First-principles data

Task: estimate the ωB97M-V//r2SCAN+rVV10 result for the reaction Cl* + H* → HCl(g) (recombinative desorption; both atoms leave one Si atom) with both atoms from the first of two neighbouring top atoms that aren't dimerised (SiH-Cl and GeH-H) on H-terminated Si(001)-(2×1) except at the reaction site (A = 2.36 nm² per surface cell) (remark: not checked against measurements).
Answer: ΔE_rxn (separated products) 2.50 eV, E_rxn, adsorbed final state, no desorption 2.32 eV and desorption energy of the gas-phase product 0.18 eV

Q: What does r2SCAN with semicore states give for a Zn atom (bonded to 4 O at 1.96 to 2.02 Å) in amorphous indium gallium zinc oxide with an atomic ratio of In:Ga:Zn = 1:3:2 (quenched structure 2, no defects) (remark: such values missed their lab check; a learned potential made the glass)?
A: The ⁶⁷Zn NMR quadrupolar coupling parameter C_Q is 13.3 MHz.

Task: estimate the CCSD(T)//ωB97X-D3(BJ) result for the gas-phase dissociative electron attachment e⁻ + n-C5H12 → CH3CH2CHCH2CH3 + H⁻ (parent molecule: pentane) (remark: not checked against measurements).
Answer: 0 K thermochemical threshold energy 3.46 eV

Task: estimate the optB88-vdW//rev-vdW-DF2 result for Ti(N(CH3)2)2Cl adsorbed on Si-terminated C49-TiSi2(021) (axes a < c < b) (remark: the same calculation in rev-vdW-DF2 missed its lab check).
Answer: formation energy referenced to solid Ti and gas-phase CH₄, NH₃, HCl and H₂ -0.77 eV

Q: What does PBEsol give for randomly distributed O interstitials in Rh in Fm3̄m, cubic (N_defects/N_sites = 2.9/100)?
A: The typical O–O NN distance is 4.64 Å, the typical d_NN(O→Rh) is 1.90 Å and the typical Rh–Rh NN distance is 2.64 Å.

Q: What does r2SCAN give for an O atom (bonded to 1 Ga and 3 Zn; 2.88 Å from the defect) at interstitial H (charge -1; as H on metal; nearest metals Zn at 1.6 Å, Zn at 1.8 Å, Zn at 2.6 Å, Ga at 2.9 Å and Zn at 3.2 Å) in amorphous Ga-Zn oxide (Ga:Zn = 1:5) (remark: such values missed their lab check; a learned potential made the glass; usually not the lowest form at this charge)?
A: The ¹⁷O quadrupole coupling constant (C_Q) is -2.46 MHz and the electric-field-gradient (EFG) asymmetry η is 0.72.

Task: estimate the r2SCAN+rVV10 result for one CH4 molecule on free-standing pristine graphene (in its physisorption well).
Answer: COM distance from the sheet midplane 3.34 Å, net Bader charge on the molecule 0.00 e, shortest distance from the molecule's C to the sheet's C 3.38 Å, shortest contact distance d_min from H in the molecule to C in the sheet 3.14 Å, longest C-H bond length in the molecule 1.091 Å and maximum atomic displacement in the sheet 0.03 Å

Task: estimate the r2SCAN + Boltzmann transport with a constant mean free path result for cubic Laves phase CaPd₂ (after r2SCAN structural relaxation) (remark: this method missed its lab check; the bands' parts of the mean Hall coefficient nearly cancel, so unequal scattering could change even its sign).
Answer: ordinary Hall coefficient for ω_cτ ≪ 1 at 295 K (R_H < 0 for electrons) -1.01 ×10⁻¹⁰ m³/C

Task: estimate the r2SCAN result for an In atom (bonded to 5 O; 2.72 Å from the defect) at interstitial H (charge -1; as H on metal; nearest metals Zn at 1.6 Å, Zn at 1.8 Å, In at 2.7 Å, Zn at 3.2 Å and Zn at 3.6 Å) in a-InGaZnO₄ (cooling rate 270 K/ps) (remark: not checked against measurements; a learned potential made the glass; the structure isn't a minimum in HSE06; usually not the lowest form at this charge; without the cell's charged background, about 0.2 eV higher per unit of positive charge; with the core hole its sign may differ).
Answer: In 1s XPS binding energy shift (initial-state approximation) referenced to the mean of all In sites in the defect-free film -0.15 eV and In 1s BE shift (initial state only, same atom, defective minus pristine) -0.21 eV

Q: What does LDA give for parallel-stacked bilayer H-MoTe₂ sliding from AbA BcB to AbA CaC (anion sites in capitals, lowest plane first, at a biaxial strain of +1%) (remark: not checked against measurements)?
A: The C11 component of the monolayer's 2D stiffness tensor is 89.2 N/m and the C12 component of the monolayer's 2D stiffness tensor is 19.3 N/m.

Task: estimate the transition-state theory on PBEsol with r2SCAN+rVV10's prefactor result for a single Cu adatom at an A step (with a square microfacet), with Bi in every second site of its edge, of Cu(111) (remark: the same calculation in r2SCAN+rVV10 missed its lab check on barriers; the adatom is metastable, as it's lower once it enters or rearranges the surface; the added element's arrangement is assumed).
Answer: interlayer mass-transport rate per path, hopping mechanism, downward, at 25 °C 0.010 s⁻¹, interlayer mass-transport rate per path, hopping mechanism, downward, at 100 °C 8.4 s⁻¹, interlayer mass-transport rate per path, hopping mechanism, downward, at 250 °C 18000 s⁻¹ and interlayer mass-transport rate per path, hopping mechanism, downward, at 400 °C 1.3e+06 s⁻¹

Task: estimate the r2SCAN+rVV10 result for a C atom (in C5HF6O2; bonded to 3 F and C; C-F 1.34 to 1.35 Å, C-C 1.55 Å) of reacted hexafluoroacetylacetone (enol) (split into C5HF6O2 (on Hf) and H (on O)) on clean (1̄11) face of HfO₂ in the monoclinic phase (adsorbate coverage of 0.76 per nm²) (remark: other products may be lower).
Answer: z − z(top heavy atom of the adsorbate-free surface) 2.6 Å

Q: What does optB88-vdW//rev-vdW-DF2 give for the decomposition of surface-bound (CH₃)₃CN to surface-bound CH₃C(CH₂)(CH₃)N and hydrogen adatom on Mo(110) (remark: the same calculation in rev-vdW-DF2 missed its lab check)?
A: The forward activation barrier from the adsorbed reactant is 0.95 eV.

Task: estimate the r2SCAN+rVV10 result for MeNH2 adsorbed on bare W(110) (undissociated, 0.88 molecules/nm²).
Answer: total Bader charge summed over the adsorbate atoms, net of nuclear charge 0.05 e and adsorption-induced work function change -0.88 eV

Q: What does RPBE//rev-vdW-DF2 give for the decomposition step of surface-bound cyclic CH₂CH₂CH₂CHCH to cyclic CH₂CH₂CHCHCH plus adsorbed H on Ni(111) (remark: the reactant is unbound in this method, so this means little)?
A: The forward activation barrier from the adsorbed reactant is 0.54 eV.

Q: What does scalar-relativistic PBE0 give for an isolated Cl⁰–Te⁰ atom pair (lowest electronic state found, relative to the separated-atom limit) (remark: not checked against measurements)?
A: The E_int at R = 1.2 Å is 70.83 eV, the E_int at R = 1.3 Å is 46.74 eV, the E_int at R = 1.4 Å is 29.90 eV, the E_int at R = 1.5 Å is 18.32 eV, the E_int at R = 1.6 Å is 10.50 eV and the E_int at R = 1.8 Å is 1.913 eV.